SrBiTi2O6 (Fm-3m); r2SCAN; lowest of the three principal plasma energies: 3.76 eV; intermediate-to-maximum principal plasma frequency ratio: 1; solar absorptance of a flat surface: 63 %; T_vis (daylight, 10 nm thick film): 90 %; negative of the ratio of the real to the imaginary part of the permittivity at 633 nm: 0.00; optical reflectance for 633 nm light: 9 %
half-Heusler MgCuSn, wavelength: 633, thickness: 10; PBEsol; lowest of the three principal plasma energies: 7.06 eV; intermediate-to-maximum principal plasma frequency ratio: 1; energy width ΔE of the transparent range above the lowest plasmon resonance: 0.00 eV; optical reflectance for 633 nm light: 20 %; negative of the ratio of the real to the imaginary part of the permittivity at 633 nm: 0.00; lightness L*: 68
Cu5CoGa2S8 (I-4m2), wavelength: 555, thickness: 200; r2SCAN; lowest of the three principal plasma energies: 1.89 eV; intermediate-to-maximum principal plasma frequency ratio: 1; optical reflectance for 555 nm light: 12 %; negative of the ratio of the real to the imaginary part of the permittivity at 555 nm: 0.00; lightness L*: 44; redness (a*): 8
Mg4Ti2O5N (P-3m1); r2SCAN; lowest of the three principal plasma energies: 0.02 eV; intermediate-to-maximum principal plasma frequency ratio: 1; solar absorptance of a flat surface: 55 %; T_vis (daylight, 200 nm thick film): 0.00 %; negative of the ratio of the real to the imaginary part of the permittivity at 555 nm: 0.00; optical reflectance for 555 nm light: 41 %
Cs5RbO (Immm); r2SCAN; lowest of the three principal plasma energies: 1.33 eV; intermediate-to-maximum principal plasma frequency ratio: 0.97; solar absorptance of a flat surface: 60 %; T_vis (daylight, 10 nm thick film): 91 %; negative of the ratio of the real to the imaginary part of the permittivity at 633 nm: 0.71; optical reflectance for 633 nm light: 38 %
K6AlO3 (P-1), wavelength: 633, thickness: 10; PBEsol; lowest of the three principal plasma energies: 1.74 eV; intermediate-to-maximum principal plasma frequency ratio: 0.74; optical reflectance for 633 nm light: 56 %; negative of the ratio of the real to the imaginary part of the permittivity at 633 nm: 1.42; lightness L*: 61; redness (a*): 25
CaMg3Cu20CdZn15 (R3m), wavelength: 633, thickness: 10; r2SCAN; lowest of the three principal plasma energies: 5.42 eV; intermediate-to-maximum principal plasma frequency ratio: 1; optical reflectance for 633 nm light: 74 %; negative of the ratio of the real to the imaginary part of the permittivity at 633 nm: 1.54; lightness L*: 81; redness (a*): 9
DyMg2S3 (P-3m1); r²SCAN+rVV10; lowest of the three principal plasma energies: 1.25 eV; intermediate-to-maximum principal plasma frequency ratio: 1; solar absorptance of a flat surface: 65 %; T_vis (daylight, 10 nm thick film): 83 %; negative of the ratio of the real to the imaginary part of the permittivity at 1550 nm: 5.34; optical reflectance for 1550 nm light: 67 %
SrCaNi2H6 (Fm-3m); r2SCAN; lowest of the three principal plasma energies: 5.04 eV; intermediate-to-maximum principal plasma frequency ratio: 1; solar absorptance of a flat surface: 43 %; T_vis (daylight, 10 nm thick film): 78 %; negative of the ratio of the real to the imaginary part of the permittivity at 633 nm: 0.00; optical reflectance for 633 nm light: 8 %
Hf3TaC2N2 (R-3m); r2SCAN; lowest of the three principal plasma energies: 6.05 eV; intermediate-to-maximum principal plasma frequency ratio: 1; solar absorptance of a flat surface: 26 %; T_vis (daylight, 10 nm thick film): 71 %; negative of the ratio of the real to the imaginary part of the permittivity at 532 nm: 1.42; optical reflectance for 532 nm light: 62 %
Ti3O4F (Immm); r2SCAN; lowest of the three principal plasma energies: 2.04 eV; intermediate-to-maximum principal plasma frequency ratio: 0.73; solar absorptance of a flat surface: 42 %; T_vis (daylight, 200 nm thick film): 0.00 %; negative of the ratio of the real to the imaginary part of the permittivity at 555 nm: 2.24; optical reflectance for 555 nm light: 51 %
NaSr2Ta3O9 (P-3c1); r2SCAN; lowest of the three principal plasma energies: 3.85 eV; intermediate-to-maximum principal plasma frequency ratio: 1; solar absorptance of a flat surface: 38 %; T_vis (daylight, 10 nm thick film): 97 %; negative of the ratio of the real to the imaginary part of the permittivity at 633 nm: 3.10; optical reflectance for 633 nm light: 73 %
Pd5Te2 (C2/m); r2SCAN; lowest of the three principal plasma energies: 3.09 eV; intermediate-to-maximum principal plasma frequency ratio: 0.94; ⟨ε2^inter⟩ (λ = 800–2500 nm): 37.7
NaAs (Immm); r2SCAN; lowest of the three principal plasma energies: 1.39 eV; intermediate-to-maximum principal plasma frequency ratio: 0.21; solar absorptance of a flat surface: 53 %; T_vis (daylight, 10 nm thick film): 71 %; negative of the ratio of the real to the imaginary part of the permittivity at 555 nm: 0.00; optical reflectance for 555 nm light: 48 %
Li7MgCu4Ge3Si (R3m); r²SCAN+rVV10; lowest of the three principal plasma energies: 5.93 eV; intermediate-to-maximum principal plasma frequency ratio: 1; solar absorptance of a flat surface: 35 %; T_vis (daylight, 10 nm thick film): 83 %; negative of the ratio of the real to the imaginary part of the permittivity at 633 nm: 1.20; optical reflectance for 633 nm light: 50 %
rock-salt InSe (Fm-3m); r²SCAN+rVV10; lowest of the three principal plasma energies: 6.66 eV; intermediate-to-maximum principal plasma frequency ratio: 1; solar absorptance of a flat surface: 36 %; T_vis (daylight, 200 nm thick film): 33 %; negative of the ratio of the real to the imaginary part of the permittivity at 555 nm: 0.00; optical reflectance for 555 nm light: 15 %
Na4Li8Sn3Sb (Pm-3m); r2SCAN; lowest of the three principal plasma energies: 3.75 eV; intermediate-to-maximum principal plasma frequency ratio: 1; solar absorptance of a flat surface: 51 %; T_vis (daylight, 10 nm thick film): 87 %; negative of the ratio of the real to the imaginary part of the permittivity at 633 nm: 0.00; optical reflectance for 633 nm light: 4 %
FeAl2TiN4 (P3m1), wavelength: 555, thickness: 200; r2SCAN; lowest of the three principal plasma energies: 0.00 eV; intermediate-to-maximum principal plasma frequency ratio: 0.87; optical reflectance for 555 nm light: 23 %; negative of the ratio of the real to the imaginary part of the permittivity at 555 nm: 0.00; lightness L*: 55; redness (a*): 3
CsAuBr3 (Pm-3m); r2SCAN; lowest of the three principal plasma energies: 3.72 eV; intermediate-to-maximum principal plasma frequency ratio: 1; solar absorptance of a flat surface: 58 %; T_vis (daylight, 10 nm thick film): 79 %; negative of the ratio of the real to the imaginary part of the permittivity at 633 nm: 0.00; optical reflectance for 633 nm light: 11 %
ZrN (P6_3/mmc); r²SCAN+rVV10; lowest of the three principal plasma energies: 3.49 eV; intermediate-to-maximum principal plasma frequency ratio: 0.54; solar absorptance of a flat surface: 32 %; T_vis (daylight, 10 nm thick film): 41 %; negative of the ratio of the real to the imaginary part of the permittivity at 633 nm: 1.02; optical reflectance for 633 nm light: 74 %
NaCl-type ScO; r2SCAN; lowest of the three principal plasma energies: 7.74 eV; intermediate-to-maximum principal plasma frequency ratio: 1; solar absorptance of a flat surface: 9 %; T_vis (daylight, 10 nm thick film): 67 %; negative of the ratio of the real to the imaginary part of the permittivity at 633 nm: 6.44; optical reflectance for 633 nm light: 92 %
HfAl3C3 (P6_3/mmc); r2SCAN; lowest of the three principal plasma energies: 0.97 eV; intermediate-to-maximum principal plasma frequency ratio: 1; solar absorptance of a flat surface: 55 %; T_vis (daylight, 10 nm thick film): 71 %; negative of the ratio of the real to the imaginary part of the permittivity at 633 nm: 0.00; optical reflectance for 633 nm light: 14 %
full-Heusler Co2FeGa; r2SCAN; lowest of the three principal plasma energies: 5.96 eV; intermediate-to-maximum principal plasma frequency ratio: 1; solar absorptance of a flat surface: 40 %; T_vis (daylight, 10 nm thick film): 13 %; negative of the ratio of the real to the imaginary part of the permittivity at 555 nm: 0.51; optical reflectance for 555 nm light: 72 %
Ca2TiTa2N5 (R3m); r2SCAN; lowest of the three principal plasma energies: 1.41 eV; intermediate-to-maximum principal plasma frequency ratio: 1; solar absorptance of a flat surface: 46 %; T_vis (daylight, 200 nm thick film): 1 %; negative of the ratio of the real to the imaginary part of the permittivity at 555 nm: 0.42; optical reflectance for 555 nm light: 41 %